{"formula": "LiVF6", "sg": "C2/m", "case": "+1.2% uniaxial strain along [001]", "xc": "r2SCAN", "longest V–X distance (X = first-shell neighbor) [angstrom]": 1.780, "average lateral strain [%]": -0.059}
{"formula": "V5Pd", "sg": "Cmmm", "case": "-2.25% uniaxial strain along [001]", "xc": "r2SCAN", "longest V–X distance (X = first-shell neighbor) [angstrom]": 3.106, "average lateral strain [%]": 0.733}
{"formula": "magnesium metavanadate (MgV2O6)", "sg": "C2/m", "case": "-0.8% biaxial strain in the (010) plane", "xc": "HSE06", "longest V–X distance (X = first-shell neighbor) [angstrom]": 2.013}
{"formula": "TaWV2S8", "sg": "Pmm2", "case": "+0.8% biaxial strain in the (010) plane", "xc": "r2SCAN+D3(BJ)", "longest V–X distance (X = first-shell neighbor) [angstrom]": 2.410, "strain perpendicular to the (010) plane [%]": -0.280}
{"formula": "VCrB2", "sg": "Amm2", "case": "at 10 GPa", "xc": "r2SCAN", "longest V–X distance (X = first-shell neighbor) [angstrom]": 2.248, "change in cell volume [%]": -3.067}
{"formula": "TaVGa2", "sg": "Amm2", "xc": "r2SCAN", "longest V–X distance (X = first-shell neighbor) [angstrom]": 3.321}
{"formula": "V2MoO8", "sg": "Cmm2", "xc": "r2SCAN", "longest V–X distance (X = first-shell neighbor) [angstrom]": 2.006}